Simulation summary

Q: What does r²SCAN give for a Zn atom (neighbours O at 1.88, 1.99 and 2.02 Å; nearest metal Ga at 2.84 Å; 1.96 Å from the defect) at an O vacancy (charge +1; the missing O was bonded to 1 Ga and 3 Zn; nearest metals Ga at 1.6 Å, Zn at 2.0 Å, Zn at 2.7 Å, Zn at 2.8 Å and Ga at 3.6 Å) in amorphous InGaZnO4 (remark: a learned potential made the glass; this form is never the stable one in HSE06)?
A: The local s spin magnetization inside the PAW sphere is 0.009 electrons, the p-electron spin moment of the atom within its PAW sphere is 0.027 electrons and the d component of the site-projected spin magnetisation (PAW sphere) is 0.023 electrons.

Task: estimate the harmonic transition-state theory on optB88-vdW//rev-vdW-DF2 result for the step from cyclo[CCH<sub>2</sub>CH<sub>2</sub>CHCHCH<sub>2</sub>CH<sub>2</sub>CH]* and O* (initial state) to cyclo[CCCH<sub>2</sub>CH<sub>2</sub>CHCHCH<sub>2</sub>CH<sub>2</sub>]* and OH* (final state) on the Ru(0001) facet (remark: the same calculation in rev-vdW-DF2 missed its lab check on barriers).
Answer: log10 of the forward rate constant in s⁻¹ at 200 °C, per site at unit coverages 2.1, log10 of the forward rate constant in s⁻¹ at 300 °C, per site at unit coverages 4.1, log10 of the forward rate constant in s⁻¹ at 400 °C, per site at unit coverages 5.5 and log10 of the site-normalized backward rate constant in s⁻¹ at unit coverages, 300 °C 4.9

Q: What does transition-state theory on r2SCAN-D4//PBE0-D3(BJ) give for the gas-phase reaction Zr(NHMe)(OMe)3 → ZrH(OMe)3 + HN=CH2 (remark: not checked against measurements; the saddle lies below the separated products)?
A: The log10 k<sub>uni</sub> (s⁻¹) in the high-pressure limit at 200 °C is -6.6, the log10 k<sub>uni</sub> (s⁻¹) in the high-pressure limit at 300 °C is -3.2 and the log10 k<sub>uni</sub> (s⁻¹) in the high-pressure limit at 400 °C is -0.8.

Q: What does r2SCAN+rVV10 give for a CuInP2S6-type monolayer of CuInP2S6 (at +2% biaxial strain, in a form with the mobile ion in the middle plane, moved towards the phosphorus, on the polar form's lattice) (remark: not checked against measurements)?
A: The relative energy (polar phase taken as zero) is 290.24 meV per 10-atom cell.

Task: estimate the HSE06 (relaxed in HSE06) result for an O vacancy in amorphous In-Zn oxide (In:Zn = 1:3) (mean over samples) (remark: a learned potential made the glass; not checked against measurements; the RPA puts such levels lower in energy; some of its traps are shallow in r2SCAN, and may ionise in a larger cell).
Answer: energy separation E<sub>C</sub> − E<sub>T</sub> for the +2/0 transition between the lowest-energy sites of the two charge states -0.33 eV

Task: estimate the HSE06 on r2SCAN geometries result for silicon replacing antimony at the intrinsic stacking fault on the (111) plane in GaSb [F-43m] (charge -1) (remark: not checked against measurements).
Answer: dopant segregation energy at the site closest to the fault plane, taken from the side of the polar fault with the lower dopant energy, negative values meaning segregation is favored 0.057 eV and minimum segregation energy over sites near the planar fault, for the side of the polar fault on which the defect has the lower energy, negative if bound to the fault 0.031 eV

Task: estimate the PBEsol on r2SCAN geometries result for interstitial Mg in amorphous Al<sub>2</sub>O<sub>3</sub> (mean over cells' lowest sites) (remark: not checked against measurements; a learned potential made the glass; charge or spin leaves the guest in some cells; a charge between them is left out, as it didn't stay on the guest).
Answer: charge-state transition level (2+/0) referenced to the VBM 3.07 eV

Q: What does r2SCAN+rVV10 give for initially bare wurtzite ZnO(10-10) after replacing 4.5 O per nm² by 2 F apiece (1.34 nm² cell)?
A: The valence band edge of the slab, referenced to the vacuum level is -7.20 eV and the conduction band minimum of the slab relative to vacuum is -5.84 eV.

Q: What does HSE06 on r2SCAN geometries give for an In atom (bonded to 6 O; to 5 O without the defect; 2.49 Å from the defect) at interstitial H (charge +1; as a hydroxyl; nearest metals In at 2.5 Å, In at 2.7 Å, In at 2.7 Å, In at 2.9 Å and In at 3.0 Å) in amorphous indium-gallium oxide (3:1 In:Ga) (remark: such values missed their lab check, which had only other elements; a learned potential made the glass; includes a lasting rearrangement of the glass)?
A: The quadrupole coupling constant C_Q of ¹¹⁵In is 184 MHz.

Q: What does r2SCAN+rVV10 give for Be-Ge co-doped wurtzite AlN with 4.17% Be and 4.17% Ge on the cation sites (stress-free, one quasi-random Al44Be2Ge2N48 cell)?
A: The static dielectric tensor component ε<sub>11</sub> = ε<sub>22</sub> at constant strain (3 ∥ c) is 7.97 and the ε<sub>33</sub>^S (static) is 9.36.

Q: What does scalar-relativistic CCSD(T) give for the Mn–As pair (neutral atoms, isolated) (lowest electronic state found, relative to the separate atoms) (remark: not checked against measurements)?
A: The interatomic potential at 0.4 Å is 2656.9 eV, the interatomic potential at 0.45 Å is 1839.9 eV, the interatomic potential at 0.5 Å is 1314.2 eV, the interatomic potential at 0.6 Å is 732.6 eV, the interatomic potential at 0.7 Å is 443.8 eV and the interatomic potential at 0.8 Å is 275.3 eV.

Q: What does detailed balance with unit sticking on rev-vdW-DF2 give for surface-bound SiH<sub>2</sub>Cl<sub>2</sub> on silicon-terminated tetragonal WSi<sub>2</sub>(112) (remark: this method missed its lab check on binding energies)?
A: The log10(k<sub>d</sub>/s⁻¹) for desorption at 200 °C is 12.2, the log10(k<sub>d</sub>/s⁻¹) for desorption at 300 °C is 12.7 and the log10(k<sub>d</sub>/s⁻¹) for desorption at 400 °C is 13.0.

Q: What does RPBE + harmonic transition-state theory on rescaled r2SCAN geometries and vibrations give for B interstitial migration in Mo [Im-3m] (remark: the same calculation in r2SCAN missed its lab check on diffusivities)?
A: The log10 of the diffusion coefficient in m²/s at 100 °C is -22.6, the log10 of the diffusion coefficient in m²/s at 400 °C is -15.5, the log10 of the diffusion coefficient in m²/s at 800 °C is -12.2, the activation energy for diffusion from the Arrhenius slope at 400 °C is 1.19 eV and the log10 of the diffusion pre-exponential factor D<sub>0</sub> (m²/s) at 400 °C is -6.6.

Task: estimate the harmonic transition-state theory on r2SCAN+rVV10//rev-vdW-DF2 result for the reaction AlCpI2* → AlCpI* + I* on Al-terminated θ-CuAl2(001) (remark: the same calculation in rev-vdW-DF2 missed its lab check on barriers; an adsorbate has partly split).
Answer: log10 of the forward rate coefficient in s⁻¹ at 200 °C 10.9, log10 of the forward rate coefficient in s⁻¹ at 300 °C 11.1 and log10 of the forward rate coefficient in s⁻¹ at 400 °C 11.3

Task: estimate the r2SCAN+rVV10 on rescaled rev-vdW-DF2 geometries result for Ge in place of one Si atom 4.5 Å below the Si-terminated hexagonal MoSi2(10-11) surface (remark: the same calculation in rev-vdW-DF2 missed its lab check on pure metals).
Answer: substitution energy of Ge for Si relative to bulk Ge and bulk Si 0.65 eV

Q: What does PBE0-D3(BJ) give for gaseous Ge(OtBu)4?
A: The μ is 0.01 D, the highest occupied molecular orbital eigenvalue, ε<sub>HOMO</sub> is -7.69 eV, the calculated HOMO-LUMO energy gap is 7.43 eV, the zero-point vibrational energy is 1325.8 kJ/mol, the standard molar entropy at 298 K is 731 J/(mol K) and the calculated harmonic wavenumber of the strongest IR absorption band is 992 1/cm.

Q: What does PBEsol on r2SCAN+rVV10 geometries give for a free-standing (001) film of 8 cation layers cut from polar orthorhombic (Pca21) Hf0.5Zr0.5O2 (polar axis c, Hf and Zr in alternate planes, with 1 × (OH⁻ added on the positive face and H⁺ added on the negative face) per 26 Å² cell) (remark: not checked against measurements; sensitive to the arrangement of H)?
A: The vacuum level offset ΔE<sub>vac</sub> (positive polar face minus negative polar face) is 0.27 eV.

Task: estimate the PBE0-D3(BJ) on r2SCAN+rVV10 geometries result for the reaction Hf-O + H2O → Hf-OH + H-O of one molecule with one Hf-O bond in a-HfAl<sub>2</sub>O<sub>5</sub> (at one 2.23 Å bond picked as typical, with the attacked Hf bonded to 5 O, and the leaving O to 1 Al and 2 Hf at angles of 100° and 140° to the bond) (remark: the same calculation in r2SCAN+rVV10 missed its lab check on reaction energies; a learned potential made the glass; other bonds change too; the search is unsure in glasses with a metal; the molecule falls apart with no barrier).
Answer: ΔE<sub>rxn</sub> (vs. free molecule + empty glass, negative = favourable) 0.20 eV

Task: estimate the r²SCAN result for lanthanum-doped HfO<sub>2</sub> in the polar Pca2_1 phase, La on 6.25% of cation sites with compensating V_O on 1.56% of O sites (stress-free, one quasi-random Hf30La2O63 cell, uniform polarization reversal through the tetragonal structure) (remark: the same calculation in r2SCAN+rVV10 missed its lab check; the tetragonal structure is distorted; real films switch at far lower fields).
Answer: ideal coercive field from the steepest point of the switching energy profile, forward 19.1 MV/cm and E<sub>c</sub> (intrinsic, max. path slope, backward) 10.2 MV/cm

Q: What does scalar-relativistic LDA give for the Rh–Hg pair (neutral atoms, isolated) (lowest electronic state found, spin-unrestricted) (remark: unlike r2SCAN's)?
A: The N↑ − N↓ at 0.45 Å separation is 3, the N↑ − N↓ at 1.1 Å separation is 3 and the N↑ − N↓ at 2.6 Å separation is 1.

Q: What does PBE0-D3(BJ) give for the gas-phase reaction MnCp(CO)2(PH3) → MnCp(CO)(PH3) + CO (remark: this method missed its lab check)?
A: The enthalpy of bond dissociation at 298 K is 191.9 kJ/mol and the molar reaction entropy Δ_rS_m at 298 K and 1 bar is 178 J/(mol K).

Task: estimate the r2SCAN+rVV10 result for antipolar orthorhombic (Pbca) ZrO2 with Dy on 12.5% of the cation sites and compensating vacancies on 3.12% of the O sites (stress-free, one quasi-random Zr28Dy4O62 cell).
Answer: effective coordination number of dysprosium 6.8, average bond length of Dy 2.299 Å, effective coordination number of zirconium 6.6, average bond length of Zr 2.142 Å, effective coordination number of oxygen 3.4 and average bond length of O 2.153 Å

Q: What does B3LYP-D4/C-PCM give for the aqueous cleavage of the Si-Ge bond of Si(GeH3)3-GeH3 (a cluster model of SiGe) by HF (3 further explicit waters, etchant at 1 mol/L, associative path) (remark: this method missed its lab check; rough, as its top isn't a saddle; ωB97M-V's barriers for Ge and SiGe are far above those from measured etch rates)?
A: The ΔG at 25 °C from the lower to the upper of the two points defining the ωB97M-V barrier is 141.1 kJ/mol.

Q: What does LDA give for gallium-doped tetragonal Hf<sub>0.5</sub>Zr<sub>0.5</sub>O<sub>2</sub> (space group P42/nmc) with Ga on 12.5% of its cation sites and compensating vacancies on 3.12% of its O sites (stress-free, one quasi-random Hf14Zr14Ga4O62 cell) (remark: the same calculation in r2SCAN+rVV10 missed its lab check; the tetragonal cell is distorted, and is tetragonal only on average)?
A: The ⟨ε^S⟩, static relative permittivity is 27.7, the smallest principal value of ε<sub>r</sub>^S (static) is 23.2, the intermediate principal static dielectric constant at constant strain is 28.7 and the highest principal component of the static clamped-strain permittivity is 31.2.